DFT results

crystal	system	functional	remark	relaxation volume (charge -1, Fermi level at the valence band top) [Å³]	relaxation volume (charge -1, Fermi level at the conduction band bottom) [Å³]	slope of the formation energy with tensile biaxial strain in the (001) plane (charge -1, Fermi level at the valence band top) [meV/%]	slope of the formation energy with tensile strain under uniaxial stress along [100] (charge -1, Fermi level at the valence band top, minimum over orientations) [meV/%]	slope of the formation energy with tensile strain under uniaxial stress along [100] (charge -1, Fermi level at the valence band top, maximum over orientations) [meV/%]
4H-SiC	O at an interstitial site neighboring Si-site Mg (O_{i}–Mg_{Si}), most favourable atomic arrangement for each defect charge	HSE06 hybrid DFT	not checked against measurements	16.7	16.3	-313	-140	-90